First-principles data

We ran HSE06 on r2SCAN geometries on an O atom (bonded to 2 Ga and 1 Zn; 3.23 Å from the defect) at an O vacancy (charge 0; the missing O was bonded to 1 In, 1 Ga and 2 Zn; nearest metals Ga at 1.6 Å, Zn at 1.8 Å, In at 2.2 Å, Zn at 2.6 Å and Ga at 3.5 Å) in amorphous InGaZnO4 of low density (5.53 g/cm³) (remark: such values missed their lab check; a learned potential made the glass) and found that its C_Q (e²qQ/h) of ¹⁷O is 4.98 MHz.

When an O atom (bonded to 3 Ga and 1 Zn at 1.89 to 2.29 Å) in amorphous oxide with a metal composition of In:Ga:Zn = 1:4:1 (defect-free, melt-quenched sample 1) is calculated with r2SCAN with semicore states (remark: such values missed their lab check; a learned potential made the glass), the C_Q (e²qQ/h) of ¹⁷O is -4.30 MHz.

We ran r2SCAN with semicore states on an O atom (bonded to 2 In and 1 Ga at 1.85 to 2.12 Å) in In-Ga-O in the amorphous phase (In:Ga at. ratio 1:1) (defect-free, melt-quenched sample 1) (remark: such values missed their lab check; a learned potential made the glass) and found that its C_Q (e²qQ/h) of ¹⁷O is 6.12 MHz.

We ran HSE06 on r2SCAN geometries on an O atom (bonded to 2 In and 1 Ga; 2.19 Å from the defect) at an O vacancy holding one H (charge -1; as H on metal; the missing O was bonded to 4 In; nearest metals In at 2.0 Å, In at 2.1 Å, In at 2.2 Å, In at 2.8 Å and Ga at 3.3 Å) in amorphous In-Ga oxide (In:Ga = 1:2) (remark: such values missed their lab check; a learned potential made the glass; metals trap two of the electrons, and in HSE06 such forms are almost never as stable as charge +1) and found that its C_Q (e²qQ/h) of ¹⁷O is 5.56 MHz.

When an O atom (bonded to 1 In, 2 Ga and 1 Zn; to 1 In and 2 Ga without the defect; 3.06 Å from the defect) at an O vacancy (charge +2; the missing O was bonded to 1 In, 1 Ga and 1 Zn; nearest metals Zn at 2.0 Å, Ga at 2.5 Å, In at 2.5 Å, Zn at 3.2 Å and Ga at 3.6 Å) in amorphous In-Ga-Zn oxide (In:Ga:Zn = 4:2:3) is calculated with HSE06 on r2SCAN geometries (remark: such values missed their lab check; a learned potential made the glass), the C_Q (e²qQ/h) of ¹⁷O is 2.19 MHz.

When an O atom (bonded to 4 In at 2.15 to 2.42 Å) in amorphous In-Ga-Zn oxide (In:Ga:Zn = 10:1:1) (defect-free, quenched sample 1) is calculated with HSE06 on r2SCAN geometries (remark: such values missed their lab check; a learned potential made the glass), the C_Q (e²qQ/h) of ¹⁷O is -3.60 MHz.